Computed values

α-AlF3(01-12) at its fivefold site, ligand transfer F* + AlCl(CH3)2 → Cl* + AlF(CH3)2, which hands Cl to a top Al atom (originally bonded to 5 F; already with 1 Cl in place of as many F), 1.92 nm² cell by HSE06-D3(BJ)//r2SCAN+rVV10 (remark: not checked against measurements; other bonds change too; the ligand ends on another atom) => net reaction energy including product desorption, relative to the separated reactants 0.30 eV
In-Zn-O in the amorphous phase (In:Zn at. ratio 1:5), O atom (bonded to 3 Zn; to 1 In and 3 Zn without the defect; 1.69 Å from the defect) at interstitial H (charge -1; as a hydroxyl; nearest metals Zn at 2.5 Å, Zn at 2.6 Å, Zn at 2.6 Å, Zn at 2.7 Å and In at 2.7 Å) by HSE06 on r2SCAN geometries (remark: such values missed their lab check; a learned potential made the glass; it may ionize in a larger cell; metals trap two of the electrons, and in HSE06 such forms are almost never as stable as charge +1; includes a lasting rearrangement of the glass) => ¹⁷O C_Q 2.57 MHz
ZrSiO4 (I41/amd), F on O's site next to interstitial H, charge +1, spin 1/2, about C1 symmetry, nucleus: Si with 4 O at 1.60 to 1.73 Å, 3.11 Å from the atom with the most spin by DFT-HSE06 (remark: this charge is never the stable one; the isotropic part lacks core polarization) => A_iso(²⁹Si) -1.52 MHz, b(²⁹Si) (A∥ = a + 2b) -0.34 MHz
monoclinic Ga2O3, defect pair of H at an interstitial site and Ga-site Hf, most favourable atomic arrangement for each defect charge by DFT-r2SCAN (remark: not checked against measurements) => lowest eigenvalue of the elastic dipole tensor in charge state 0 (positive for lattice expansion) 10.0 eV, intermediate eigenvalue of the elastic dipole tensor in charge state 0 (positive for lattice expansion) 14.2 eV, elastic dipole tensor, max. principal value (q = 0, > 0 for expansion) 15.1 eV
In-Ga-O in the amorphous phase (In:Ga at. ratio 1:2), Ga atom (bonded to 5 O; 3.71 Å from the defect) at an O vacancy (charge 0; the missing O was bonded to 1 In and 2 Ga; nearest metals In at 1.7 Å, Ga at 1.8 Å, Ga at 2.8 Å, Ga at 3.1 Å and In at 3.3 Å) by DFT-r2SCAN (remark: such values missed their lab check; a learned potential made the glass; includes a lasting rearrangement of the glass) => ⁷¹Ga C_Q 24.9 MHz, η_Q 0.04
hydroxylated wurtzite ZnO(0001), with 5.6 bridging OH per nm², C atom (bonded to H, N and C; one of 2 alike) of intact adsorbed pyridine, coverage 0.92 per nm² by r2SCAN ΔSCF on r2SCAN+rVV10 geometries (remark: the slab has an unscreened polarization field; the slab's own field lowers the top's lines by roughly 0.2 eV against the substrate's; a bond of the surface opens; less sure, as electrons probably drifted into a level that the hole pulls down) => E_B(C 1s) (adsorbate-free surface E_vac = 0, calibrated to one experimental line) 289.78 eV
HfO2 (Pca21), Zr on Hf's site next to interstitial O, charge -1, spin 1/2, about C1 symmetry, nucleus: Zr with 8 O at 2.05 to 2.32 Å, part of the defect, 4.3 Å from the atom with the most spin by r2SCAN on HSE06 geometries (remark: this charge is never the stable one; the electron may be partly the host's own) => ⁹¹Zr quadrupole coupling constant C_Q -19.6 MHz, spin density integrated over the atom's Voronoi cell 0.022 electrons
Nb3 cluster adsorbed on monolayer WSe2, putative global minimum, unreacted with the surface by rev-vdW-DF2 (remark: the same calculation in r2SCAN+rVV10 missed its lab check; the intact adatom is only metastable; a cluster changed between flat and heaped in this method) => average adatom–adatom binding energy per atom of the cluster, isolated-adatom reference (positive = attractive) 2.11 eV, E_(N−1) + E_1 − E_N (adsorbed clusters and isolated adatom) 3.59 eV
step NH3* + Cl* -> NH2* + HCl* over Al-terminated D0₂₃ ZrAl3(110) by RPBE//rev-vdW-DF2 (remark: not checked against measurements) => reaction energy E_rxn, non-interacting separate adsorbates 0.94 eV
gaseous SnMe3(NC4H8), name: trimethyl(pyrrolidino)tin by G0W0@ωB97X-D3(BJ)//ωB97X-D3(BJ) => ionisation energy of occupied level 1, counted from the highest, degenerate levels grouped 7.9 eV
amorphous Ga-Zn oxide (Ga:Zn = 1:2), O atom (bonded to 1 Ga and 3 Zn; 3.86 Å from the defect) at an O vacancy (charge +2; the missing O was bonded to 4 Zn; nearest metals Zn at 2.2 Å, Zn at 2.6 Å, Zn at 2.8 Å, Ga at 3.1 Å and Zn at 3.3 Å) by LAK on r2SCAN geometries (remark: such values missed their lab check; a learned potential made the glass; includes a lasting rearrangement of the glass) => ¹⁷O C_Q 2.14 MHz
HfF4(-111) slab, reaction Hf(NMe2)* + 3 F* → Hf vacancy + HfF3(NMe2)(g) at a top Hf atom (originally bonded to 6 F), 1.78 nm² surface cell by ωB97M-V//r2SCAN+rVV10 (remark: not checked against measurements) => etch product desorption energy 3.31 eV
heavily doped InGaZnO4 (R3m) in which 1.4×10²¹ cerium atoms per cm³ replace 11.1% of the indium atoms, Ga and Zn on separate crystal planes, periodically arranged neutral dopants, cell fixed to the undoped r2SCAN one, spin-orbit interaction omitted by DFT-r2SCAN (remark: the same calculation in HSE06 missed its lab check; dopant states pin the Fermi level, so the carrier count is an estimate) => calculated doped-minus-undoped band gap difference using the host-like band edges 0.145 eV
one-electron, one-H⁺ reduction of the aqueous dianion [VO2F2(OH)]²⁻ giving [VOF2(OH)2]²⁻ by ωB97M-V/SMD//B3LYP-D4 with 12 explicit outer waters (remark: the method's mean absolute error on like measurements is 0.19 V) => standard electrode potential vs SHE 1.02 V
ordered Mg0.5Zn0.5Se (#115), Mg-site Ti, alloy with an ordered atomic arrangement by r2SCAN+rVV10 with HSE06 band edges (remark: less sure for a partly filled d or f shell; the host's gap may be too narrow; this method missed its lab check) => transition level ε(+2/+1) measured from the VBM 0.90 eV, transition level ε(+2/+1) measured down from the CBM 2.05 eV, transition level ε(+1/0) measured from the VBM 1.91 eV, donor ionization energy (+1/0) 1.03 eV
a single Ge adatom on Pd(100) by RPBE (remark: not checked against measurements; the slab's magnetism may be an artefact) => E_ad, free-atom reference (negative for exothermic adsorption) -5.274 eV
clean rhodium (111) surface, ordered monolayer of the amine C4H11N (R-NH2 → RNH2*, R = butyl), packing density 4.6 molecules/nm², 2 per supercell by rev-vdW-DF2 (remark: not checked against measurements) => SAM formation energy per molecule vs the unfunctionalized surface and gas-phase precursor (negative if exothermic) -1.27 eV, grafting energy per unit area from the vapour onto the ungrafted surface (negative = favourable) -5.8 eV/nm², surface work function prior to functionalisation 5.46 eV
SiHCl3* → SiHCl2* + Cl* on the Si-terminated CoSi2(111) surface with 6.3 CH2CHCH2/nm² preadsorbed, surface cell area 1.12 nm² by RPBE//rev-vdW-DF2 (remark: the surface itself rearranges; the search may have missed a lower arrangement of the layer; the barrier may be too low, as DFT didn't follow the whole path) => E_TS − E(gas-phase reactant) 4.70 eV
In-Ga-O in the amorphous phase (In:Ga at. ratio 2:1), O atom (bonded to 3 In and 1 Ga; 3.15 Å from the defect) at interstitial H (charge -1; as a hydroxyl; nearest metals In at 2.5 Å, Ga at 2.7 Å, In at 2.8 Å, In at 2.8 Å and Ga at 2.9 Å) by DFT-r2SCAN (remark: not checked against measurements; a learned potential made the glass; it may ionize in a larger cell; metals trap two of the electrons, and in HSE06 such forms are almost never as stable as charge +1; includes a lasting rearrangement of the glass; without the cell's charged background, about 0.2 eV higher per unit of positive charge; with the core hole its sign may differ) => ΔE_B(O 1s, initial state) with respect to the pristine-film O average -0.74 eV, initial-state ΔBE(O 1s) vs. the same atom without the defect -0.25 eV
one H atom on free-standing monolayer 1H-MoS2 with two S vacancies, one in each face and as close as they can be by HSE06-D3(BJ) on r2SCAN+rVV10 geometries (remark: barely checked against measurements) => binding energy E_b at the lowest-energy site (with respect to the isolated atom, positive for binding) 2.94 eV, ΔE relative to ½ H2, deepest site -0.68 eV, energy of the most stable site referenced to the pristine-sheet adatom -2.17 eV
gaseous IrO2Cl, name: chlorodioxoiridium by binary-encounter-Bethe (BEB) theory on G0W0 levels//ωB97X-D3(BJ) (remark: not checked against measurements) => total cross section for ionization by electron impact at 12 eV 0.169 Å², total cross section for ionization by electron impact at 15 eV 1.13 Å², total cross section for ionization by electron impact at 20 eV 3.52 Å², total cross section for ionization by electron impact at 30 eV 7.02 Å², total cross section for ionization by electron impact at 50 eV 10.2 Å², total cross section for ionization by electron impact at 70 eV 11.1 Å²
SiO2 on (001)-oriented Si (structure model 2), Si dangling bond (backed by three Si, a centre of the Pb family) near the interface, 1.2 Å into the Si from interface 2, total charge 0, reaction: Si-H + NH3 → Si-NH2 + H2 by RPBE (remark: one path at one site in one model; the bonds that change differ from those named; not checked against measurements) => barrier for the forward reaction 1.83 eV
amorphous-state AlOF, ligand transfer F* + B(CH3)3 → CH3* + BF(CH3)2, which hands CH3 to a top Al atom (originally bonded to 4 F and 2 O), 1.39 nm² surface cell by transition-state theory on rev-vdW-DF2//r2SCAN+rVV10 (remark: r2SCAN+rVV10 missed its lab check on barriers; one site of one small amorphous model; the starting site has a lower form) => log10 of the rate constant (s⁻¹) from the adsorbed state at 150 °C -5.0, log10 of the rate constant (s⁻¹) from the adsorbed state at 250 °C -1.8, log10 of the rate constant (s⁻¹) from the adsorbed state at 350 °C 0.5
wurtzite AlN, defect pair of Al-site Ca and Al-site B, charge -1, Cs symmetry, local vibrational mode: the highest of 3, mainly a stretch of N-B by HSE06 at r2SCAN's lattice => harmonic frequency 1133 cm^-1
amorphous mixed oxide of indium, gallium and zinc in the atomic proportions 2:3:1, O atom (neighbours Ga at 1.96 Å (which has 4 O), In at 2.22 Å (5 O), In at 2.27 Å (5 O), In at 2.30 Å (6 O); 2.42 Å from the defect) at an O vacancy (charge +2; the missing O was bonded to 4 In; nearest metals In at 2.2 Å, In at 2.4 Å, In at 2.6 Å, Ga at 2.7 Å and In at 2.8 Å), spectrum broadened by 1 eV, photon energies calibrated using the experimental ZnO peak by LAK with a full core hole on r2SCAN geometries (remark: such values missed their lab check; a learned potential made the glass) => oxygen K-edge XAS onset (0.25 Mb cross-section threshold) 531.88 eV, E_centroid (O K-edge XAS, 528–548 eV) 538.29 eV, O K-edge XANES peak energy (peak 1 of 4) 533.2 eV, position of the 2nd of 4 oxygen K-edge absorption peaks 537.0 eV, O K-edge photoabsorption peak location (no. 3 of 4) 543.7 eV, location of the 4th of 4 maxima in the O K-edge absorption cross-section 547.0 eV
product adduct in the gas-phase ligand-exchange reaction of MoCl5 with Al(C2H5)3 to give Mo(C2H5)Cl4 and Al(C2H5)2Cl, S = 1/2 by ωB97M-V//ωB97X-D3(BJ) (remark: not checked against measurements) => enthalpy at 298 K with respect to the infinitely separated reactants -197.1 kJ/mol
InGaZnO4 (#10), defect pair of F at an interstitial site and In-site W, ordered-cation cell, In site, coordination number 6 (O), d_avg = 2.19 Å, M = 0 μB (q = +2), M = 1 μB (q = +1), metastable at q = +1 by DD-r2SCAN (remark: such values missed their lab check) => energy released on relaxing charge state +2 from the equilibrium geometry of charge state +1 to its own 1.12 eV, HR factor, q = +2, starting at the q = +1 geometry 33, effective phonon energy ħΩ in charge state +2, along the +2/+1 configuration coordinate 30 meV, energy released on relaxing charge state +1 from the equilibrium geometry of charge state +2 to its own 1.17 eV, HR factor, q = +1, starting at the q = +2 geometry 36, effective phonon energy ħΩ in charge state +1, along the +2/+1 configuration coordinate 28 meV
TiN (#225), N-site Be by PBEsol on r2SCAN geometries (remark: not checked against measurements) => dissolution energy of Be with bulk Be and N2 as reference states 5.13 eV
reaction Co(iPr-dad)2* → Co(iPr-dad)* + iPr-dad* on Co/Si-terminated CoSi(100) precovered with 3.8 I per nm², 1.56 nm² cell, iPr-dad: 1,4-diisopropyl-1,4-diazabutadiene by rev-vdW-DF2 (remark: the barrier may be too high, as the path starts above the reactants' lowest state; the search may have missed a lower arrangement of the layer; a lower path may have been missed; DFT didn't follow the whole path) => Co-C bond length in the transition state (breaking bond) 2.88 Å, ν_imag of the transition state (magnitude, slab frozen) 55 cm^-1, net QTAIM charge on the adsorbate in the transition state -0.76 e, zero-point vibrational energy correction to the forward reaction barrier -0.13 eV
surface reaction SiH3N(CH3)2* → N(CH3)2* + SiH3* over Si-terminated C54-phase TiSi2(111) pre-covered by 1.7 adsorbed C6H6 per square nanometre, surface cell area 1.82 nm² by harmonic transition-state theory on rev-vdW-DF2 (remark: this method missed its lab check on clean surfaces' barriers; the barrier may be too high, as the path starts above the reactants' lowest state; may be too fast, as any rise to the separated fragments isn't counted) => 200 °C forward rate constant, log10(k/s⁻¹) 9.0, 300 °C forward rate constant, log10(k/s⁻¹) 9.6, 400 °C forward rate constant, log10(k/s⁻¹) 10.1
interstitial Co in amorphous LaAlO3, 0 charge state, average over supercells by DFT-r2SCAN (remark: a learned potential made the glass) => q_Bader(Co) at the migration saddle 0.28 e, saddle-point net spin moment for migration 1 Bohr magnetons, NN distance of Co (migration transition state, TS) 1.83 Å, strain energy of the glass at the transition state of migration 1.42 eV
CH3OH(a) → CH3O(a) + H(a) on Ir(111) precovered with 1.9 hexafluoroacetylacetonato ligands/nm², 1.61 nm² cell, hfac: hexafluoroacetylacetonate by r2SCAN+rVV10//rev-vdW-DF2 (remark: the same calculation in rev-vdW-DF2 missed its lab check on clean surfaces' barriers; the barrier may be too high, as the path starts above the reactants' lowest state) => forward barrier E_a,fwd, referenced to the adsorbed reactant 1.11 eV, reverse activation barrier from the separately adsorbed products 0.71 eV